| Crystal | Symmetry | Case | Method | Remark | Result |
|---|---|---|---|---|---|
| the gas-phase reaction InH2(SiMe3) → InH + SiHMe3 | - | - | ωB97M(2)//PBE0-D3(BJ) | not checked against measurements | reaction enthalpy ΔHr at T = 298 K 9.9 kJ/mol |
| O vacancy in an a-ZrO2 stack contacted on both sides by TiN(001) electrodes | - | 7.9 Å from the electrode's outer plane at interface 1, in the amorphous ZrO2, at a site bonded to 4 Zr, 8.6×10¹³ per cm² | DFT-r2SCAN | one site in one model; only metastable here | number of electrons the electrode gains from the defect, from Bader analysis 0.88; shortest Zr-Zr distance across the vacancy 3.38 Å |
| monoclinic ZrO2 | P21/c | interstitial H | DD-RSH-CAM | - | r_min(H–O), charge state q = +1 0.96 Å; r_min(H–Zr), charge state q = -1 2.00 Å |
| CO/Rh(111) with 6.0 CO nm⁻² preadsorbed | - | 1.01 nm² cell | RPBE//rev-vdW-DF2 | the same calculation in rev-vdW-DF2 missed its lab check on clean surfaces | adsorbate binding energy (negative = attractive) -1.37 eV; coverage-induced change in adsorption energy from the clean surface (positive if weaker) 0.21 eV |
| W segregated at the Σ9 (221)[1-10] symmetric tilt grain boundary in bcc Mo | - | one solute atom per 0.89 nm² | RPBE | the same calculation in r2SCAN missed its lab check | E_seg,min (from a bulk Mo substitutional site, negative if bound) 0.00 eV |
| the gas-phase dissociative ionization e⁻ + WFCl2 → WCl2 + F⁺ + 2 e⁻ | - | - | B2GP-PLYP-D3(BJ)//ωB97X-D3(BJ) | not checked against measurements; a ground state's spin is unsure | 0 K thermochemical threshold energy 23.12 eV |
| O_i near the a-Al2O3/a-InGaZn4O7 interface | - | 1.4 Å into the amorphous Al2O3 from interface 2, bonded to 2 Al + 1 In at charge +1, bonded to 2 Al + 1 In at charge -2 | DFT-HSE06 | one site in one model; a metastable level; the glass itself may hold the carrier; the defect moves or rebonds away from this site; its depth differs with its charge; this method missed its lab check; includes rebonding | configuration-coordinate difference ΔQ between the 0 and -1 charge states 19.9 amu^½ Å |
| reaction Ni(CH3N(CH3)CH2C(CH3)O)(dmap)* → Ni(dmap)* + CH3N(CH3)CH2C(CH3)O* on Ni(111) | - | dmap: 1-dimethylamino-2-propoxide | RPBE//rev-vdW-DF2 | no saddle was found on the path | energy of the highest point on the proposed path relative to the adsorbed reactant 0.22 eV |
| amorphous multicomponent oxide with In, Ga and Zn cations in a mole ratio of 1:1:4 | - | Zn atom (bonded to 5 O; 2.80 Å from the defect) at interstitial H (charge -1; as a hydroxyl; nearest metals Ga at 2.5 Å, In at 2.5 Å, In at 2.6 Å, In at 2.7 Å and Zn at 2.8 Å) | DFT-r2SCAN | such values missed their lab check; a learned potential made the glass; it may ionize in a larger cell; metals trap two of the electrons, and in HSE06 such forms are almost never as stable as charge +1; includes a lasting rearrangement of the glass | C_Q (e²qQ/h) of ⁶⁷Zn 8.8 MHz; quadrupole asymmetry parameter η 0.83 |
| gas-phase dissociative ionization e⁻ + Zn(NMe2) → Zn⁺ + NMe2 + 2 e⁻ | - | - | B2GP-PLYP-D3(BJ)//ωB97X-D3(BJ) | not checked against measurements | 0 K thermochemical threshold energy 9.72 eV |
| HfO2 | Pca21 | As on O's site, on the 4a site with 3 Hf + 1 O neighbours at a mean 2.21 Å | DD-RSH-CAM | an unsure finite-size correction; this method missed its lab check | transition level ε(3+/5+) measured from the VBM 3.07 eV; transition level ε(3+/5+) measured down from the CBM 4.04 eV |
| subsurface carbon occupying an interstitial position in Si-terminated CoSi2(111) | - | 2.0 C atoms/nm², most stable site 2.58 to 5.16 Å deep | rev-vdW-DF2 | a whole plane shifted sideways, so it may depend on the slab's size; metastable, as a structure with a displaced host atom lies lower | lowest of the three C normal-mode frequencies in a rigid host 305 cm⁻¹; C vibrational frequency (second highest of three modes, frozen lattice) 747 cm⁻¹; C local vibrational mode (LVM) frequency, highest of three, host frozen 950 cm⁻¹ |
| α-GeTe | No. 160 | Ru interstitial (Ru(i)) | DFT-HSE06 | - | r_min(Ru–Ge), charge state q = +1 2.46 Å; r_min(Ru–Ge), charge state q = 0 2.44 Å; r_min(Ru–Ge), charge state q = -1 2.47 Å; r_min(Ru–Ge), charge state q = -2 2.42 Å |
| amorphous indium-zinc oxide (1:3 In:Zn) | - | In atom (bonded to 5 O at 2.10 to 2.20 Å), defect-free, quenched sample 1 | LAK on r2SCAN geometries | such values missed their lab check, which had only other elements; a learned potential made the glass; the sign means little, as η is near 1 | ¹¹⁵In nuclear quadrupole coupling constant (C_Q) 217 MHz |
| Sb substituting for Si at the Σ11 (113)[1-10] symmetric tilt grain boundary in fluorite NiSi2 | - | one solute atom per 0.72 nm² | DFT-r2SCAN | not checked against measurements | minimum segregation energy over all sites, relative to a substitutional site in bulk NiSi2 (negative if bound) -1.70 eV |
| reaction Si2* → 2 Si* on Si-terminated Mo3Si(110) | - | - | harmonic transition-state theory on RPBE//rev-vdW-DF2 | - | log₁₀ of the forward rate constant kf (s⁻¹) at 200 °C 8.0; log₁₀ of the forward rate constant kf (s⁻¹) at 300 °C 8.8; log₁₀ of the forward rate constant kf (s⁻¹) at 400 °C 9.4; log10 of the reverse reaction rate per site in s⁻¹ at unit coverages and 300 °C 9.1 |